| Formula | Space group | System | Theory | Remark | Result | experimental value |
|---|---|---|---|---|---|---|
| ZrTaTi6Si8 | Pmm2 | at 4 GPa | PBEsol | - | mean density of states in a window of roughly ±0.4 eV centred on EF 0.570 states/eV per atom | - |
| CdSbS2Br | No. 12 | +3% uniaxial strain along [100], other dimensions held | r²SCAN | - | calculated lowest direct band-gap energy E_dir 1.853 eV | - |
| Cd2SeTe | No. 115 | - | HSE03 | - | calculated band-gap energy 1.05 eV | - |
| Mg14LiSbO16 | No. 123 | +1.5% biaxial strain in the (110) plane | PBEsol | - | average volume per atom 10.0 A^3/atom | - |
| zirconium titanium vanadium silicide (ZrTiV4Si12) | No. 3 | - | PBEsol | - | mean density of states in a window of roughly ±0.4 eV centred on EF 0.364 states/eV per atom | - |
| SnSiO4 | P2 | - | LDA | - | hole effective mass (harmonic mean over directions) 4.553 m_e | - |
| Cu2CdGeO4 | P-3m1 | - | MACE-MPA-0 (machine-learned potential) | - | incompressibility 99 GPa | - |
| Ni2Cl3Br | No. 12 | +3% biaxial strain in the (001) plane | rev-vdW-DF2 | doubtful | CBM effective mass 1.24 m_e | - |
| niobium molybdenum sulfide (NbMo3S8) | No. 25 | +3% uniaxial strain along [001] | PBE+D3(BJ) | - | mean density of states in a window of roughly ±0.4 eV centred on EF 0.236 states/eV per atom; strain energy 9.289 meV per atom; uniaxial normal stress (compression negative) 5.757 GPa | - |
| MgZn3O4 | I-42m | +3% biaxial strain in the (001) plane | PBEsol | - | lattice parameter a 4.691 Å; unit-cell parameter c 8.655 Å; density 4.961 g cm⁻³; nearest-neighbor distance averaged over all atoms 1.978 Å; min. O–1NN distance 1.975 Å; maximum distance from O to its first-shell neighbors 1.982 Å | - |
| Sn2SbCl | P-6m2 | - | PET-OMAD-S (machine-learned potential) | - | incompressibility 39 GPa | - |
| MgSiN2 | No. 156 | - | RPBE | - | lowest optical-branch frequency at the BZ center (negative for an imaginary mode) 208.4 cm^-1; direction-averaged optical dielectric constant 4.782; long-wavelength index of refraction (isotropic average) 2.187 | - |
| fcc Sn | - | - | GFN1-xTB (tight binding) | - | incompressibility 188 GPa | Sn (β, I41/amd): bulk modulus 58.2 GPa (293 K) |
| chalcopyrite CdSiAs2 | - | +4.5% biaxial strain in the (001) plane, other dimensions held | WC | - | calculated band-gap energy 0.00 eV | unstrained CdSiAs2 (chalcopyrite, I-42d): band gap 1.55 eV (298 K, direct) |
| hafnium tungsten oxide (HfWO5) | No. 6 | - | PBE | - | lattice parameter a 3.919 Å; b lattice parameter 3.821 Å; unit-cell parameter c 6.645 Å; density 7.474 g cm⁻³; nearest-neighbor distance averaged over all atoms 1.902 Å; lattice angle β of the conventional cell 99.06 ° | - |
| Ga2PAs | No. 156 | - | PBE | - | lowest optical-branch frequency at the BZ center (negative for an imaginary mode) 64.66 cm^-1 | - |